When WGeSi (P4/mmm) is calculated with vdW-DF2, the density of states within about 0.2 eV of the Fermi level is 0.261 states/eV per atom, the shear modulus (Hill average) is 122.6 GPa, the Young's modulus (Hill average) is 286.6 GPa, the elastic constant C11 is 281.2 GPa, the elastic constant C12 is 90.06 GPa and the elastic constant C13 is 61.00 GPa. When Ti₂VSi₃ (Amm2, orthorhombic) (+1.6% biaxial strain in the (100) plane) is calculated with HSE, the density of states within about 0.2 eV of the Fermi level is 0.402 states/eV per atom, the energy relative to the unstrained cell is 4.661 meV/atom and the mean in-plane stress, positive in tension is 3.172 GPa. When Nb₃C (Cmcm, orthorhombic) (on the lattice of V3C) is calculated with HSE12s, the density of states within about 0.2 eV of the Fermi level is 0.353 states/eV per atom. When A15 Mo₃Sn (+1.6% biaxial strain in the (110) plane) is calculated with HISS, the density of states within about 0.2 eV of the Fermi level is 0.474 states/eV per atom, the energy relative to the unstrained cell is 11.29 meV/atom and the mean in-plane stress, positive in tension is 6.839 GPa. When vanadium digermanide (VGe₂) (I4/mmm, tetragonal) is calculated with HSE, the density of states within about 0.2 eV of the Fermi level is 0.327 states/eV per atom and the mean Fermi velocity is 6.344 10⁵ m/s. We ran HSE on dicobalt silicide (Co₂Si) (Fm3̄m, cubic) (on the lattice of Ir2Si) and found that its density of states within about 0.2 eV of the Fermi level is 0.500 states/eV per atom, its spin polarisation near the Fermi level is -33.17 % and its largest spin moment on one atom is 1.798 μB. We ran LDA on HfPdCuIn (F4̄3m, cubic) (+1.5% biaxial strain in the (110) plane) and found that its density of states within about 0.2 eV of the Fermi level is 0.395 states/eV per atom and its mean Fermi velocity is 5.063 10⁵ m/s. When MgZrIrCo (F4̄3m, cubic) (+1.5% biaxial strain in the (110) plane) is calculated with GGA-PBEsol, the density of states within about 0.2 eV of the Fermi level is 0.356 states/eV per atom, the mean Fermi velocity is 3.296 10⁵ m/s, the energy relative to the unstrained cell is 6.067 meV/atom and the mean in-plane stress, positive in tension is 4.080 GPa. When IrAgCuGa (F-43m) is calculated with AM05, the density of states within about 0.2 eV of the Fermi level is 0.372 states/eV per atom and the mean Fermi velocity is 7.309 10⁵ m/s. When SrPd2P2 (P4/mmm) is calculated with r²SCAN-L, the density of states within about 0.2 eV of the Fermi level is 0.343 states/eV per atom. When Pd₂NiSi₆ (P3̄m1, trigonal) is calculated with LDA, the density of states within about 0.2 eV of the Fermi level is 0.325 states/eV per atom. When LaCdZnAl2 (I-4m2) is calculated with GGA-PBEsol, the density of states within about 0.2 eV of the Fermi level is 0.302 states/eV per atom, the shear modulus (Hill average) is 46.04 GPa, the Young's modulus (Hill average) is 114.3 GPa, the elastic constant C11 is 124.5 GPa, the elastic constant C12 is 37.11 GPa and the elastic constant C13 is 54.47 GPa. When Ni7Al (I4/mmm) (-1.5% biaxial strain in the (100) plane) is calculated with GGA-PBEsol, the density of states within about 0.2 eV of the Fermi level is 1.277 states/eV per atom, the spin polarisation near the Fermi level is -66.99 %, the largest spin moment on one atom is 0.469 μB, the energy relative to the unstrained cell is 4.241 meV/atom and the mean in-plane stress, positive in tension is -4.425 GPa. When CsCdBi (P4/nmm, tetragonal) (+5.4% shear strain between [100] and [001]) is calculated with GGA-PBEsol, the density of states within about 0.2 eV of the Fermi level is 0.125 states/eV per atom, the energy relative to the unstrained cell is 1.648 meV/atom and the shear stress is 0.281 GPa. When SrAg₂Si₂ (I4/mmm, tetragonal) is calculated with PBEsol+D3, the density of states within about 0.2 eV of the Fermi level is 0.298 states/eV per atom. We ran optB88-vdW on Ag2GeSSe2 (Imm2) and found that its density of states within about 0.2 eV of the Fermi level is 0.197 states/eV per atom. We ran HSE on PdSnSb (F-43m) (on the lattice of NiSnSb) and found that its density of states within about 0.2 eV of the Fermi level is 0.459 states/eV per atom and its mean Fermi velocity is 8.862 10⁵ m/s. We ran LDA on Cu₆AuAl (P6̄m2, hexagonal) (remark: doubtful) and found that its density of states within about 0.2 eV of the Fermi level is 0.248 states/eV per atom. We ran r²SCAN on Nb2WMo (P4mm) and found that its density of states within about 0.2 eV of the Fermi level is 0.578 states/eV per atom, its mean Fermi velocity is 7.494 10⁵ m/s, its Drude plasma energy (mean over directions) is 7.774 eV, its Drude plasma energy (in the basal plane) is 7.919 eV, its Drude plasma energy (along c) is 7.473 eV and its resistivity times mean free path, ρλ (mean over directions) is 7.235 10⁻¹⁶ Ω m². When A15 V₃Sn (Pm3̄n, cubic) (+1% biaxial strain in the (001) plane) is calculated with r²SCAN, the density of states within about 0.2 eV of the Fermi level is 1.353 states/eV per atom, the energy relative to the unstrained cell is 2.676 meV/atom and the mean in-plane stress, positive in tension is 2.518 GPa. We ran HSEsol on TiMo₅Sb₂ (P4̄m2, tetragonal) and found that its density of states within about 0.2 eV of the Fermi level is 0.407 states/eV per atom. We ran MS1 on CeCoSi2 (Cmcm) and found that its density of states within about 0.2 eV of the Fermi level is 0.930 states/eV per atom, its spin polarisation near the Fermi level is 59.39 % and its largest spin moment on one atom is 0.709 μB. When AgY₂ScC (P4/mmm, tetragonal) is calculated with WC, the density of states within about 0.2 eV of the Fermi level is 1.088 states/eV per atom. When Sc₂Ag₃ (I4/mmm, tetragonal) is calculated with optB88-vdW, the density of states within about 0.2 eV of the Fermi level is 0.732 states/eV per atom. We ran GGA-PBEsol on Mn₃CdN (Pm3̄m, cubic) (remark: not the ground state) and found that its density of states within about 0.2 eV of the Fermi level is 0.938 states/eV per atom, its spin polarisation near the Fermi level is -18.82 %, its shear modulus (Hill average) is 115.7 GPa, its Young's modulus (Hill average) is 291.8 GPa, its elastic constant C11 is 356.6 GPa and its elastic constant C12 is 127.5 GPa. We ran HSE on Nb₃Al₅ (Fmm2, orthorhombic) and found that its density of states within about 0.2 eV of the Fermi level is 0.508 states/eV per atom. When Sc₂HfIr₂ (P3̄m1, trigonal) is calculated with GGA-PBEsol, the density of states within about 0.2 eV of the Fermi level is 0.585 states/eV per atom, the shear modulus (Hill average) is 56.38 GPa, the Young's modulus (Hill average) is 149.8 GPa, the elastic constant C11 is 227.2 GPa, the elastic constant C12 is 110.0 GPa and the elastic constant C13 is 114.2 GPa. We ran r²SCAN on AgAl₃ (P2₁/m, monoclinic) and found that its density of states within about 0.2 eV of the Fermi level is 0.331 states/eV per atom. We ran r²SCAN on Ta₂W₂Ti (I4mm, tetragonal) and found that its density of states within about 0.2 eV of the Fermi level is 1.181 states/eV per atom, its Drude plasma energy (mean over directions) is 6.026 eV, its Drude plasma energy (in the basal plane) is 6.620 eV, its Drude plasma energy (along c) is 4.611 eV, its resistivity times mean free path, ρλ (mean over directions) is 6.092 10⁻¹⁶ Ω m² and its resistivity times mean free path, ρλ (in the basal plane) is 5.039 10⁻¹⁶ Ω m². We ran GGA-PBEsol on L10 VIr and found that its density of states within about 0.2 eV of the Fermi level is 1.082 states/eV per atom and its mean Fermi velocity is 4.499 10⁵ m/s. We ran SG4 on Hf₃ZrC₂N₂ (P6̄m2, hexagonal) and found that its density of states within about 0.2 eV of the Fermi level is 0.234 states/eV per atom. When TiMnCoSn (F-43m) (+3% biaxial strain in the (001) plane) is calculated with LDA, the density of states within about 0.2 eV of the Fermi level is 0.372 states/eV per atom, the mean Fermi velocity is 1.614 10⁵ m/s, the energy relative to the unstrained cell is 25.87 meV/atom and the mean in-plane stress, positive in tension is 10.55 GPa.